Simulation summary

Q: What does DFT (r2SCAN) give for GdTbCu2O4 (P-3m1)?
A: The net moment without the 4f moments of Tb is 0.00 μB per formula unit.

Task: estimate the r²SCAN+rVV10 result for GdTbCl6 (C2).
Answer: net moment without the 4f moments of Tb 7 μB per formula unit and magnetisation without the 4f moments of Tb 0.33 T

Q: What does r²SCAN+rVV10 give for TbCeK$_2$Te$_4$ (P2/m, No. 10)?
A: The net moment without the 4f moments of Tb is 0.00 μB per formula unit.